Calculated properties

Ru(0001) with adsorbed PH3 by RPBE//rev-vdW-DF2 (remark: the same calculation in rev-vdW-DF2 missed its lab check; some starts fell apart, so it may be short-lived) → surface binding energy of the adsorbate, Eb (negative if bound) -1.07 eV
Ti(NH2)Cp adsorbed on N/Ti-terminated TiN(100) by rev-vdW-DF2 → minimum adsorbate–surface Ti–N distance 1.94 Å, shortest titanium-titanium bond from adsorbate to surface 2.90 Å, minimum adsorbate–surface N–Ti distance 2.18 Å, maximum Ti-C bond length within the adsorbate 2.42 Å, d_max(C-C) within the adsorbate 1.44 Å, Ti–N bond length in the adsorbate 2.04 Å